First-principles data

[sX-LDA] InSiTe3, Ge_In defect in a sheet, 1 in 6 (remark: doubtful: the run may have ended in a false, metastable or unconverged electronic or spin state): ionization energy = 5.46 eV
[DFT (r2SCAN)] Ti3IrO [Cmcm], Pb substituting for Ir, 1 in 6: density of states within about 0.4 eV of the Fermi level = 0.684 states/eV per atom
[DFT-PBEsol] MgCu2In [P63/mmc], neutral Cu vacancy, 32-atom cell, from the pure elements: formation energy = 0.62 eV
[DFT-PBEsol] tetragonal Ga2HfTi2 [P4/mbm], (100) face, 3.6 Å film: calculated band gap = 0.00 eV
[r2SCAN+SOC] tetragonal As2PdZr [P4/nmm], (100) face, 13.5 Å film: density of states within about 0.2 eV of the Fermi level = 0.544 states/eV per atom
[r2SCAN+D3(BJ)] rhombohedral ordered In0.875Ga0.125Se [R3m]: formation energy = -0.66 eV per atom
[r2SCAN+D3(BJ)-ATM] Sc4AuGa3 [P4/mmm], (110) surface, 4.7 Å film (remark: doubtful: it includes the strain energy of another functional's geometry): surface energy = 1.43 J/m²
[DFT (r2SCAN)] tetragonal HfPt12Sc3 [P4/mmm], Vac_Pt× defect (site 1 of 5), 32-atom cell: mean outward shift of the defect site's first shell of neighbours = -0.017 Å, largest shift of a host atom = 0.026 Å
[DFT-PBEsol] tetragonal AuBi2Ca [P4/nmm]: bulk modulus = 55 GPa
[PBEsol+SOC] CuNiIrS4 [Imma], Mn substituting for Ni, 1 in 4: density of states within about 0.4 eV of the Fermi level = 0.475 states/eV per atom, net spin moment of the cell = 2.66 μB, largest spin moment on one atom = 2.617 μB, largest orbital moment on one atom, in size = 0.013 μB
[DFT-PBEsol] tetragonal Fe3Ni3Pt [I4mm], Pd_Ni defect (next to 8 Fe and 4 Ni), 1 in 15: lattice constant a = 2.567 Å, lattice constant c = 24.88 Å, mean distance from the doped site to its 12 nearest neighbours = 2.570 Å, change in volume per atom = 1.210 %
[DFT (r2SCAN)] CZr3, (11-20)-oriented slab, about 8 Å thick, with Ta for the outermost Zr: calculated band gap = 0.00 eV
[MACE-MPA-0 (machine-learned potential)] Nb3Ti5C8 [R3m]: bulk modulus = 287 GPa
[rev-vdW-DF2] monoclinic GeNi7PdSi7 [Pm], Vac_Si× defect (site 3 of 7), 32-atom cell, from the pure elements (remark: doubtful: it includes the strain energy of another functional's geometry): formation energy = 1.67 eV
[DFT (LDA)] monoclinic CsSiTe3 [Cc], Bi_Si defect (site 1 of 2), 1 in 8 (remark: doubtful: it includes the strain energy of another functional's geometry): substitution energy = 1.08 eV
[hybrid DFT (HSE06)] orthorhombic Cd2Mg2S3Se [Cmmm], Cd_Mg× defect, 32-atom cell: calculated widest gap near the Fermi level = 0.965 eV, calculated gap between filled and empty levels = 0.965 eV
[PET-OMat-S (machine-learned potential)] trigonal AgAl6CuNi2 [P3m1], Al_Ni× defect (site 1 of 2), 40-atom cell, from the pure elements: formation energy = 2.20 eV
[DFT (r2SCAN)] cubic AlMgNiRu [F-43m], (110) face, 8.4 Å film: mean distance to the nearest neighbour = 2.518 Å, distance between the film's outermost nuclei = 6.994 Å, shortest distance between two atoms = 2.467 Å
[DFT-PBEsol] hexagonal AsCaCu [P-6m2], O_i× defect, 24-atom cell, from the pure elements: formation energy = -2.88 eV
[HISS+SOC] monoclinic AsSe2 [C2/m], nanosheet, 1 layer: ionization energy = 5.56 eV
[DFT-PBEsol] rhombohedral Al9Co4Ni2 [R3]: density of states within about 0.4 eV of the Fermi level = 0.629 states/eV per atom, energy of mixing from Co2Al3 and Ni2Al3 in the P-3m1 structure = -3.065 meV/atom
[WC] TiVO4 [Pmma], (110) surface, 7.9 Å film: work function = 4.82 eV
[DFT-PBEsol] BaAlSnH [P3m1]: hole mass (harmonic mean over directions) = 0.424 m_e, shear modulus (Hill average) = 33.73 GPa, Young's modulus (Hill average) = 80.14 GPa, elastic constant C11 = 114.2 GPa, elastic constant C12 = 26.27 GPa
[DFT (r2SCAN)] trigonal N5TaTi2W2 [P3m1], Vac_Ta× defect, 40-atom cell: mean outward shift of the defect site's first shell of neighbours = 0.073 Å, largest shift of a host atom = 0.244 Å